Within HSE06 on r²SCAN geometries, a Zn atom (bonded to 4 O; 2.84 Å from the defect) at interstitial H (charge -1; as H on metal; nearest metals In at 1.8 Å, Zn at 2.0 Å, In at 2.2 Å, In at 2.7 Å and Zn at 2.8 Å) in amorphous InGaZnO4 (a-InGaZnO4) (remark: such values missed their lab check; a learned potential made the glass; usually not the lowest form at this charge) is found to have a quadrupole coupling C_Q of ⁶⁷Zn of 26.9 MHz.